{"formula": "HfZrCSe", "sg": "P-3m1", "xc": "r2SCAN", "unscreened plasma energy of free electrons [eV]": 3.07, "least unscreened plasma energy over polarisations [eV]": 2.38, "lowest plasmon [eV]": 19.93, "plasmonic quality −ε1/ε2 at 633 nm": 0.15, "sunlight absorbed by an opaque piece [%]": 49, "daylight through a 10 nm film [%]": 42}
{"formula": "orthorhombic VRuRhIr", "sg": "No. 47", "xc": "r2SCAN", "unscreened plasma energy of free electrons [eV]": 6.20, "least unscreened plasma energy over polarisations [eV]": 5.82, "lowest plasmon [eV]": 12.33, "plasmonic quality −ε1/ε2 at 633 nm": 0.02, "sunlight absorbed by an opaque piece [%]": 28, "daylight through a 10 nm film [%]": 6}
{"formula": "hexagonal Nb4InB2As", "sg": "No. 187", "xc": "r2SCAN", "unscreened plasma energy of free electrons [eV]": 2.10, "lowest plasmon [eV]": 19.49, "sunlight absorbed by an opaque piece [%]": 48, "daylight through a 10 nm film [%]": 23, "width of hyperbolic range [eV]": 0.00, "mean interband ε2 from 800 to 2500 nm": 35}
{"formula": "orthorhombic SmNiGe2", "sg": "No. 63", "xc": "r2SCAN", "unscreened plasma energy of free electrons [eV]": 4.53, "least unscreened plasma energy over polarisations [eV]": 3.52, "lowest plasmon [eV]": 16.16, "sunlight absorbed by an opaque piece [%]": 45, "daylight through a 10 nm film [%]": 28, "width of hyperbolic range [eV]": 0.00}
{"formula": "tetragonal Sr3Ca4Mg", "sg": "No. 123", "xc": "r2SCAN", "unscreened plasma energy of free electrons [eV]": 3.35, "least unscreened plasma energy over polarisations [eV]": 3.08, "lowest plasmon [eV]": 4.17, "width of clear window above plasmon [eV]": 0.00, "plasmonic quality −ε1/ε2 at 633 nm": 2.0, "sunlight absorbed by an opaque piece [%]": 27}
{"formula": "Sc2ZnGa8", "sg": "P4/mmm", "xc": "r2SCAN", "unscreened plasma energy of free electrons [eV]": 5.80, "least unscreened plasma energy over polarisations [eV]": 5.66, "lowest plasmon [eV]": 14.27, "plasmonic quality −ε1/ε2 at 633 nm": 0.42, "sunlight absorbed by an opaque piece [%]": 27, "daylight through a 10 nm film [%]": 13}
{"formula": "monoclinic Ni8SiAs2", "sg": "No. 12", "xc": "r2SCAN", "unscreened plasma energy of free electrons [eV]": 3.42, "least unscreened plasma energy over polarisations [eV]": 2.72, "lowest plasmon [eV]": 19.50, "plasmonic quality −ε1/ε2 at 633 nm": 0.24, "sunlight absorbed by an opaque piece [%]": 41, "daylight through a 10 nm film [%]": 30}
{"formula": "rhombohedral Ba2Pd6SbP", "sg": "No. 166", "xc": "r2SCAN", "unscreened plasma energy of free electrons [eV]": 2.78, "least unscreened plasma energy over polarisations [eV]": 2.27, "lowest plasmon [eV]": 9.77, "sunlight absorbed by an opaque piece [%]": 52, "daylight through a 10 nm film [%]": 30, "width of hyperbolic range [eV]": 0.00}
{"formula": "monoclinic Nb4CTe5", "sg": "No. 12", "xc": "r2SCAN", "unscreened plasma energy of free electrons [eV]": 2.27, "least unscreened plasma energy over polarisations [eV]": 1.76, "lowest plasmon [eV]": 19.09, "sunlight absorbed by an opaque piece [%]": 54, "daylight through a 10 nm film [%]": 30, "width of hyperbolic range [eV]": 0.00}
{"formula": "tetragonal Sc2RuRh", "sg": "No. 123", "xc": "r2SCAN", "unscreened plasma energy of free electrons [eV]": 5.99, "least unscreened plasma energy over polarisations [eV]": 5.93, "lowest plasmon [eV]": 10.93, "plasmonic quality −ε1/ε2 at 633 nm": 0.05, "sunlight absorbed by an opaque piece [%]": 42, "daylight through a 10 nm film [%]": 38}
{"formula": "Zr3Si2", "sg": "P4/mbm", "xc": "r2SCAN", "unscreened plasma energy of free electrons [eV]": 3.56, "least unscreened plasma energy over polarisations [eV]": 3.40, "lowest plasmon [eV]": 17.83, "sunlight absorbed by an opaque piece [%]": 47, "daylight through a 10 nm film [%]": 26, "width of hyperbolic range [eV]": 0.00}
{"formula": "Zr2NbZn", "sg": "P4/mmm", "xc": "r2SCAN", "unscreened plasma energy of free electrons [eV]": 5.13, "least unscreened plasma energy over polarisations [eV]": 4.08, "lowest plasmon [eV]": 16.85, "sunlight absorbed by an opaque piece [%]": 38, "daylight through a 10 nm film [%]": 23, "width of hyperbolic range [eV]": 0.00}